A surface Zr atom (bonded to 8 O; 1.9 Å below the adsorbate-free surface's top heavy atom) beside intact adsorbed BCl3 on hydroxylated m-ZrO2(-111) slab with 4.5 bridge-bonded OH per nm² of surface (adsorbed at an areal density of 0.75/nm²) was studied in r2SCAN ΔSCF on r2SCAN+rVV10 geometries (remark: its lab check passed, but had no case like this; a bond of the surface opens; less sure for a transition metal in a compound), where its Zr 3d5/2 relative binding energy (substrate line set to zero) equals 0.21 eV, its Zr 3d5/2 initial-state shift vs. the substrate line equals 0.16 eV and its ΔBE_final(Zr 3d5/2) vs. substrate peak equals 0.05 eV.